We ran r2SCAN on a Zn–Si defect pair (ZnGa–SiGa) in hexagonal gallium nitride (charge 0, C1 symmetry, local vibrational mode: the 8th highest of 8, in a phonon gap) and found that its share of the mode's kinetic energy (on a nearby Zn) is 0.03 and its angle of the motion from the c axis (for the defect's Si) is 79 degrees.